Computed values

r2SCAN meta-GGA predicts that Ti₄Pt₃Cu₄ (Immm, No. 71) has a states at the Fermi level per eV per atom of its element (Ti 3d) of 1.04, a states at the Fermi level per eV per atom of its element (Pt 5d) of 0.21 and a states at the Fermi level per eV per atom of its element (Cu 3d) of 0.086.